Calculated properties

WF6/Cl-covered GaN(0001), 3 Cl per 4 top Ga, undissociated, 0.95 molecules/nm² | r2SCAN+rVV10 (remark: the slab has an unscreened polarization field) | min. nonbonded d(W···Cl), W in adsorbate, Cl in surface 4.11 Å | largest adsorption-induced change in W-F bond length 0.003 Å